Computed values

interstitial F near the interface of amorphous HfO2 on amorphous InGaZn4O7, 0.4 Å into the amorphous InGaZn4O7 from interface 2, bonded to 2 Hf at charge +1, bonded to 1 Hf at charge -1
functional: r²SCAN
remark: one site in one model; shallow levels aren't counted; includes a wider rearrangement of the stack; the defect moves or rebonds away from this site; its depth differs with its charge
thermodynamically stable charge state with EF at the valence band maximum of amorphous InGaZn4O7: 1 e
equilibrium charge state at EF = EC in a-InGaZn4O7: -1 e